First-principles data

Al2CoHf in P4/mmm, Ti-on-Hf substitution, substituted fraction x = 1/8 / DFT-HSE06 (remark: doubtful) / total magnetic moment per cell 9.08 Bohr magnetons
(11-20) InPd2Sr surface in P6_3/mmc, 9.2 Å thick / DFT-r2SCAN / mean nearest-neighbour distance 2.791 Å / slab thickness between the outermost nuclei 6.995 Å / shortest interatomic distance 2.666 Å
(11-20) Al2PtCa surface in R3m, 10.8 Å thick / DFT-PBEsol / surface energy 1.3 J/m^2
Al3PtCa2 in R-3m, neutral C interstitial, calculated in a cell of 24 atoms / rev-vdW-DF2 / average DOS within approximately ±0.4 eV of the Fermi level 0.446 states/eV per atom
CuPd5Mg4 in P4/mmm / DFT-r2SCAN / unit-cell edge length a 3.165 Å / cell length c 15.09 Å
AmI2 in P21/c, (001) surface, 7.6 Å film / r²SCAN+SOC / ionization potential (IP) 4.0 eV
(010) MnTi4Zr surface in C2/m, 8.9 Å thick / DFT (LDA) / average DOS within approximately ±0.2 eV of the Fermi level 1.414 states/eV per atom
La3Cu4P4O2 in I4/mmm, neutral P vacancy (5-fold site), 26-atom cell / DFT-HSE06 / average DOS within approximately ±0.4 eV of the Fermi level 0.173 states/eV per atom
W3Se5S in Cm / TASK / hole eff. mass (directional harmonic avg.) 0.754 m_0
SnCs2Cl2At2 in I4/mmm, F-on-Cl substitution, substituted fraction x = 1/10 / DFT-HSE06 / substitution energy E_sub -1.4 eV
In2AlN2P in Pm, Si substituting for P (next to 4 In), 1 in 4 / DFT-PBEsol / average DOS within approximately ±0.4 eV of the Fermi level 0.090 states/eV per atom
ZnP2 (zinc diphosphide) in Pna2_1 / MS-PBEl (remark: doubtful: it includes the strain energy of another functional's geometry) / E_form -0.2 eV per atom; vs observed: ZnP2 (tetragonal, P41212): formation enthalpy = -101.7 kJ/mol, or -0.3513 eV/atom (298 K)
Cr2W in Fd-3m, neutral Cr-on-W antisite defect, calculated in a cell of 24 atoms / DFT-PBEsol / mean outward relaxation of the nearest neighbours around the defect -0.020 Å / largest displacement magnitude among host-lattice atoms 0.025 Å
Zn5Cd3Te8 in Pmm2, Bi-on-Te substitution (site 5 of 6), substituted fraction x = 1/16 / TM (remark: doubtful) / theoretical width of the largest electronic gap close to E_F 0.636 eV
GaAl2WHf2 in C2/m / DFT-r2SCAN / avg. distance from Al to its 6 NNs 2.631 Å / avg. distance from Ga to its 6 NNs 2.626 Å
Ag2Mg4Ca in P4_2/mnm / DFT-r2SCAN / E_form -0.2 eV per atom